Simulation summary

With LAK on r²SCAN geometries, we obtain for an O atom (bonded to 2 In, 1 Ga and 1 Zn at 1.93 to 2.27 Å) in InGaZnO4 quenched into the amorphous state at 3 K ps⁻¹ (quenched sample no. 5, free of defects) (remark: such values missed their lab check; a learned potential made the glass) a C_Q(¹⁷O) of -2.02 MHz.